substitutional Zn on the Si site 2.8 Å below the Si/Ti-terminated C54-TiSi₂(131) surface, axis convention a < b < c; RPBE on rescaled rev-vdW-DF2 geometries (remark: the same calculation in rev-vdW-DF2 missed its lab check on pure metals); ΔE_sub (Zn from Zn(s), Si to Si(s)): 1.06 eV; segregation energy relative to the equivalent site 4.6 Å below the surface (negative if this site is favored): -0.02 eV
one As atom replacing one Si atom 5.6 Å under the Si-terminated (021) face of ZrSi₂, axis convention c < a < b; RPBE on rescaled rev-vdW-DF2 geometries (remark: the same calculation in rev-vdW-DF2 missed its lab check on pure metals); ΔE for host + AsH₃(g) → host with As in place of one Si + 3/2 H₂(g) + Si(s): -0.21 eV